DFT results

Task: estimate the r2SCAN+rVV10 result for the reaction O-Sb(OEt)2* + Sb(SiMe3)3 → O-Sb(OEt)(Sb(SiMe3)2)* + SiMe3(OEt) (ligand swap with a co-reactant; following O-H* + Sb(OEt)3 → O-Sb(OEt)2* + EtOH; the grafted Sb is bonded to one O of the surface) on α-cristobalite SiO2(101) with 4.9 Q3 silanols (single Si-OH) per nm² (1.63 nm² surface cell) (remark: not checked against measurements; includes a rearrangement after desorption).
Answer: energy required to desorb the gaseous product -0.15 eV